Y2NiMg in P4/mmm / LDA (VWN)+SOC (remark: doubtful) / mean Fermi velocity 3.698 10⁵ m/s
intermetallic ScInGaAl in Pmmm / AM05 (remark: doubtful) / mean Fermi velocity 5.978 10⁵ m/s
intermetallic MgPd₂Ga in P4/mmm / r2SCAN meta-GGA (remark: doubtful) / mean Fermi velocity 8.035 10⁵ m/s
ordered W₀.₅Mo₀.₅Pt in P4/mmm, using the WMoRh₂ cell parameters / DFT (PBEsol) (remark: doubtful) / mean Fermi velocity 3.732 10⁵ m/s
HfTaSi₂ (hafnium tantalum silicide) in P4/mmm, using the HfTaAl₂ cell parameters / DFT-LDA (remark: doubtful) / mean Fermi velocity 4.876 10⁵ m/s
intermetallic HfTi₂Zn in P4/mmm / DFT-LDA (remark: doubtful) / mean Fermi velocity 2.123 10⁵ m/s
intermetallic V₂MoRh in Fm-3m / r2SCAN meta-GGA (remark: doubtful) / mean Fermi velocity 2.653 10⁵ m/s
omega-phase Ti, uniaxial strain ∥ [1-100]: +2.4%, transverse dimensions constant / vdW-DF-cx / mean Fermi velocity 2.037 10⁵ m/s
intermetallic MgRh₂In in Fm-3m / PBEsol+D3(BJ)-ATM (remark: doubtful) / mean Fermi velocity 7.074 10⁵ m/s
intermetallic Ca₂AgSn in P4/mmm / rev-vdW-DF2 (remark: doubtful) / mean Fermi velocity 7.017 10⁵ m/s
intermetallic CaZrCu₂ in P4/mmm / AM05 (remark: doubtful) / mean Fermi velocity 2.908 10⁵ m/s
intermetallic CaLu₂Ru in P4/mmm / HSE06 hybrid DFT (remark: doubtful) / mean Fermi velocity 4.902 10⁵ m/s
ordered Ba₀.₅Sr₀.₅Au in P4/mmm / r2SCAN meta-GGA (remark: doubtful) / mean Fermi velocity 4.705 10⁵ m/s
L12 Ni₃Mn in Pm-3m / MGGAC (remark: doubtful) / mean Fermi velocity 4.632 10⁵ m/s
In3Ga in I4/mmm / BEEF-vdW (remark: doubtful) / mean Fermi velocity 11.41 10⁵ m/s
V2MoIr in Fm-3m / vdW-DF2 (remark: doubtful) / mean Fermi velocity 2.639 10⁵ m/s